First-principles data

DFT-r2SCAN run on Ca₂Ni₅Si₄ (space group Fmmm) finished: electrons per atom (filled shells, Ni 3d) = 8.9, band centre from the Fermi level (filled shells, Ni 3d) = -2.44 eV, electrons per atom (filled shells, Si 3p) = 3.2, band centre from the Fermi level (filled shells, Si 3p) = -3.84 eV